Computed values

1. NbPr<sub>2</sub>NaO<sub>6</sub> (P2<sub>1</sub>/c): r2SCAN (remark: 4f moments left out) net spin moment 0.00 μ_B/atom
2. Ta<sub>15</sub>Sr<sub>8</sub>PO<sub>48</sub> (P1): r2SCANh net spin moment 0.00 μ_B/atom
3. Sn<sub>16</sub>In<sub>31</sub>FeSe<sub>16</sub> (P2): r2SCAN+rVV10 net spin moment 0.05 μ_B/atom
4. Bi2VO5 (Ama2): r2SCAN+rVV10 net spin moment 0.04 μ_B/atom